crystal & symmetry & functional & calculated minimum vertical gap between the valence and conduction bands [eV] \\
\hline
CuZn2S2I & #156 & HSE & 2.05 \\